monoclinic Ag₂F₈IrPb [P2/m, No. 10] was studied in r2SCAN meta-GGA, where its mean distance from the Pb site to its 8 nearest neighbours equals 2.573 Å.
monoclinic HgInPb [C2/m, No. 12] was studied in DFT (PBEsol), where its mean distance from the Pb site to its 8 nearest neighbours equals 3.189 Å.